Calculations on the isolated neutral K–K diatomic system (lowest-lying state found, measured from the free-atom dissociation limit) with scalar-relativistic LDA (remark: not checked against measurements) yield an interaction energy (0.5 Å apart) of 835.2 eV, an interaction energy (0.6 Å apart) of 511.2 eV, an interaction energy (0.7 Å apart) of 333.0 eV, an interaction energy (0.8 Å apart) of 214.7 eV, an interaction energy (0.9 Å apart) of 138.3 eV and an interaction energy (1 Å apart) of 92.89 eV.
With r2SCAN meta-GGA, we obtain for 1/3[1-100](0001) slip in Os (space group P63/mmc) (ε⊥ = +3% (tension positive), energies as enthalpies at the resulting constant normal stress) (remark: not checked against measurements) a unstable stacking fault energy (relaxed only along the normal) of 1033 mJ/m², a fraction of the slip at the energy's maximum (relaxed only along the normal) of 0.54, a greatest restoring stress (relaxed only along the normal) of 20.22 GPa and a fault energy after the whole slip (relaxed only along the normal) of 621 mJ/m².
Calculations on V_O at the 180° (010) domain wall in orthorhombic Pca2_1 Hf0.5Zr0.5O2 (with the tetragonal pattern reversed and the polar layers in register, which is locally Pbca, cations ordered in planes that alternate along c, at +1% biaxial strain across the polar axis, charge +2, defect at (0.25, 0.25, 0.25) of the non-polar parent's cell, 4-fold O site, one defect per 53 Å² of wall, wall moving with oxygen crossing the cation plane) with r2SCAN+rVV10 (remark: not checked against measurements) yield a barrier for the same area of wall without the defect of 0.780 eV.
Calculations on Mo(C6H6)2 adsorbed on β-Si3N4(0001) with 6.0 OH and 6.0 NH per nm² (1.50 nm² cell) with r2SCAN+rVV10 (remark: not checked against measurements; a structure isn't fully relaxed; the slab has a lower form) yield a molecular adsorption energy (negative if bound) of -0.71 eV.